Calculated properties

crystal  symmetry  case  theory  result
orthorhombic Ni₃NbTi₂  Amm2, #38  -  PET-OMat-S (machine-learned potential)  bulk modulus B 150 GPa
rhombohedral ZnHgMg₃Se₅  R3m, #160  -  PET-MAD-S 1.6 (machine-learned potential)  modulus of rigidity (Hill average) 17.75 GPa; polycrystalline Young's modulus (Hill) 47.52 GPa; C11 76.60 GPa; C12 35.96 GPa; C13 32.91 GPa; C33 84.03 GPa
trigonal PbSr₅Se₆  P3̄1m, #162  constrained to the Sr₅PbTe₆ lattice  PET-MAD-S 1.6 (machine-learned potential)  C44 10.95 GPa; VRH Poisson's ratio 0.143; speed of sound (longitudinal, polycrystalline) 3.053 km s⁻¹; polycrystalline transverse sound velocity 1.970 km s⁻¹; Debye characteristic temperature from elastic data 192.5 K
orthorhombic AlMn₃B₄  Pmmm, #47  +2% biaxial strain in (001), no Poisson relaxation  PBEsol+DMFT  largest persistent d-electron local moment in the paramagnet 1.412 μ_B; instantaneous d-shell moment (maximum over sites) 2.255 μ_B